Simulation summary

[HISS] diamond cubic Si (Fd-3m, No. 227), interstitial F atom next to an interstitial O atom, net spin 1 μB at charge 0 and 0 μB at charge -1, in a metastable form at charge 0 (remark: one charge is never the lowest (negative U); such values missed their lab check): vertical emission energy for radiative electron capture at charge state 0 = 0.34 eV, vertical valence-band-to-defect transition energy, initial charge 0 = 1.08 eV
[DD-r2SCAN] diamond (C), S-vacancy complex, net spin 0 μB at charge 0 and 1 μB at charge -1 (remark: such values missed their lab check): vertical emission energy for radiative electron capture at charge state 0 = 1.62 eV, vertical defect-to-conduction-band transition energy, initial charge -1 = 2.06 eV, vertical emission energy for recombination of a valence band hole with the defect in charge state -1 = 3.53 eV, vertical valence-band-to-defect transition energy, initial charge 0 = 3.96 eV
[r2SCAN] HfZrO4 (Pc), S on O's site, on the O site with 2 Hf + 1 Zr neighbours at a mean 2.11 Å, net spin 1 μB at charge +3 and 0 μB at charge +2, in a metastable form at charge +3 (remark: one charge is never the lowest (negative U); one charge would lose its carrier to a band; such energies were too low in their lab check): vertical emission energy for radiative electron capture at charge state +3 = 3.59 eV
[DD-r2SCAN] monoclinic HfO2 (P21/c), N on O's site next to a vacancy of O, on the O site with 3 Hf neighbours at a mean 2.08 Å and the O site with 3 Hf neighbours at a mean 2.08 Å, net spin 0 μB at charge +3 and 1 μB at charge +2, in a metastable form at charge +2 (remark: one charge is never the lowest (negative U); the host also self-traps holes; such values missed their lab check): vertical emission energy for recombination of a valence band hole with the defect in charge state +2 = 2.87 eV, vertical valence-band-to-defect transition energy, initial charge +3 = 5.40 eV
[r2SCAN] anatase TiO2, substitutional Mn impurity at the Ti site, net spin 4 μB at charge -1 and 5 μB at charge -2 (remark: one charge would lose its carrier to a band; the host also self-traps holes; such energies were too low in their lab check): vertical emission energy for recombination of a valence band hole with the defect in charge state -2 = 1.73 eV
[DD-r2SCAN] 4H-SiC (P63mc), S on C's site next to interstitial C, on the hexagonal site of C, net spin 1 μB at charge +1 and 0 μB at charge 0, in a metastable form at charge +1 (remark: it has rearranged away from the named sites; such values missed their lab check): vertical emission energy for radiative electron capture at charge state +1 = 1.44 eV, vertical defect-to-conduction-band transition energy, initial charge 0 = 3.11 eV, vertical emission energy for recombination of a valence band hole with the defect in charge state 0 = 0.39 eV, vertical valence-band-to-defect transition energy, initial charge +1 = 2.06 eV
[r2SCAN] alpha-Al2O3, oxygen divacancy, net spin 0 μB at charge +2 and 1 μB at charge +1 (remark: such energies were too low in their lab check): vertical emission energy for radiative electron capture at charge state +2 = 3.14 eV, vertical defect-to-conduction-band transition energy, initial charge +1 = 5.36 eV, vertical emission energy for recombination of a valence band hole with the defect in charge state +1 = 1.79 eV, vertical valence-band-to-defect transition energy, initial charge +2 = 4.01 eV